Within HSE06, hexagonal Zr$_3$MnAl$_3$Si$_2$ in #189 is found to have a mean density of states in a window of roughly ±0.2 eV centred on E$_F$ of 0.302 states/eV per atom, a G$_H$ of 95.93 GPa, a VRH-averaged elastic modulus E of 233.4 GPa, an elastic stiffness constant C$_{11}$ of 238.6 GPa, an elastic stiffness constant C$_{12}$ of 82.47 GPa and an elastic stiffness constant C$_{13}$ of 83.66 GPa.

trigonal SnPt$_2$SSe$_5$ in #156 (+3% equibiaxial strain in (0001), other strain components zero) was studied in TM, where its mean density of states in a window of roughly ±0.2 eV centred on E$_F$ equals 0.118 states/eV per atom.

Within optB88-vdW, tetragonal BaCuZnGe$_2$ in #119 is found to have a mean density of states in a window of roughly ±0.2 eV centred on E$_F$ of 0.328 states/eV per atom.

rhombohedral V$_5$C$_3$P$_2$ in #166 (in the Ti$_5$C$_3$P$_2$ lattice) was studied in SOGGA, where its mean density of states in a window of roughly ±0.2 eV centred on E$_F$ equals 0.729 states/eV per atom.

monoclinic MnPt$_3$Co$_2$ in #6 (in the MnFe$_3$Co$_2$ lattice) was studied in r2SCAN, where its mean density of states in a window of roughly ±0.2 eV centred on E$_F$ equals 0.598 states/eV per atom, its spin polarization P close to the Fermi level equals -32.80 % and its maximum site-projected spin moment equals 3.441 μ_B.

Within OFR2, rhombohedral WAl$_5$ in #155 (+2% equibiaxial strain in (10$\bar{1}$0), other strain components zero) is found to have a mean density of states in a window of roughly ±0.2 eV centred on E$_F$ of 0.275 states/eV per atom, an energy relative to the unstrained structure of 11.93 meV per atom and a direction-averaged in-plane stress σ$_{ip}$ (positive for tension) of 6.416 GPa.

Within LDA, HfAu4Hg in C2/m is found to have a mean density of states in a window of roughly ±0.2 eV centred on E$_F$ of 0.334 states/eV per atom.

cubic ZnAg$_7$ in #225 was studied in BEEF-vdW, where its mean density of states in a window of roughly ±0.2 eV centred on E$_F$ equals 0.318 states/eV per atom.

trigonal Y$_2$Hf$_3$N$_4$ in #164 was studied in HSE06, where its mean density of states in a window of roughly ±0.2 eV centred on E$_F$ equals 0.206 states/eV per atom.

Within WC, hexagonal Zr$_4$O$_2$SbS in #187 (in the Zr$_4$C$_2$SbS lattice) is found to have a mean density of states in a window of roughly ±0.2 eV centred on E$_F$ of 0.614 states/eV per atom.

orthorhombic CoRhPtNi in #47 was studied in OFR2, where its mean density of states in a window of roughly ±0.2 eV centred on E$_F$ equals 0.997 states/eV per atom, its average electron speed at the Fermi level equals 3.607 10⁵ m/s, its spin polarization P close to the Fermi level equals -33.51 % and its maximum site-projected spin moment equals 2.000 μ_B.

CdSe in Fm-3m was studied in WC, where its mean density of states in a window of roughly ±0.2 eV centred on E$_F$ equals 0.316 states/eV per atom and its average electron speed at the Fermi level equals 4.233 10⁵ m/s.

Within HSE06, rhombohedral In$_2$Cu$_3$ in #166 is found to have a mean density of states in a window of roughly ±0.2 eV centred on E$_F$ of 0.321 states/eV per atom.

Ti2Ni4ZnAl in P-3m1 (-3.6% uniaxial strain along [1-100], other dimensions held) was studied in r2SCAN, where its mean density of states in a window of roughly ±0.2 eV centred on E$_F$ equals 0.720 states/eV per atom, its energy relative to the unstrained structure equals 14.96 meV per atom and its longitudinal stress in uniaxial tension (+) or compression (−) equals -10.66 GPa.

Within PBEsol, rhombohedral Ti$_3$VCrN$_5$ in #160 ((0001) biaxial strain, ε = +2%) is found to have a mean density of states in a window of roughly ±0.2 eV centred on E$_F$ of 0.502 states/eV per atom, a spin polarization P close to the Fermi level of -1.67 %, a maximum site-projected spin moment of 1.883 μ_B, an energy relative to the unstrained structure of 12.42 meV per atom and a direction-averaged in-plane stress σ$_{ip}$ (positive for tension) of 10.80 GPa.

Within HSE06, trigonal WPdTe$_3$Se in #156 is found to have a mean density of states in a window of roughly ±0.2 eV centred on E$_F$ of 0.267 states/eV per atom.